First-principles data

Q: What does r²SCAN+rVV10 give for the etch step *La + *OH + HCl(g) → *La-Cl + H2O(g) (HCl turning OH into H2O) on hydroxylated hexagonal La2O3(0001), with 10.0 OH per nm² (periodic slab with a lateral area of 1.20 nm²) (remark: the surface has many forms, and lower ones may exist; the surface is metastable, as it has a lower form)?
A: The length of the new La-Cl bond in the product is 3.06 Å.